Computed values

crystal, symmetry, system, functional, remark, work function [eV]
Rh5V, -, "(010)-oriented film, about 11 Å thick, with Ir for the outermost Rh", TM, -, 5.13
Ti8C2N, #12, "(001) slab, 13.4 Å film", r2SCAN, -, 4.42
NiCo3, #59, "(001) slab, 12.8 Å film", PBEsol, -, 4.92
PdLaSi, #109, "(110) slab, 12.0 Å film", PBEsol, -, 3.62
Ta2Co3Sn, P63/mmc, "(10-10) surface, 4.3 Å film", r2SCAN+rVV10, -, 4.20
RuNi2Cu, P4/mmm, "(110) surface, 5.4 Å film", BEEF-vdW, -, 5.00
PtSbTe, #198, "(001) slab, 6.5 Å film", PBEsol, -, 4.61
RhNb2, #140, "(100) slab, 9.3 Å film", HSE06, -, 3.81
Pt6Ba2GeAs, #166, "(11-20) slab, 10.0 Å film", HSE06, -, 4.25
Y2Sb, P4/nmm, "(100) surface, 11.0 Å film", r2SCAN+SOC, -, 3.34
GaIn3Mg4, #123, "(110) slab, 9.1 Å film", r2SCAN, -, 3.97
TcCs2Br6, #225, "(110) slab, 3.7 Å film", r2SCAN+SOC, -, 5.39
AgMgSr2, #123, "(110) slab, 5.5 Å film", HSE03+SOC, -, 2.45
AgRhSr4, #15, "(110) slab, 14.3 Å film", r2SCAN+D3(BJ)-ATM, -, 2.77
Mo9W, #123, "(101) slab, 9.2 Å film", r2SCAN, -, 3.77
TaFe, Pm-3m, "(110) surface, 4.3 Å film", PBEsol, doubtful, 4.49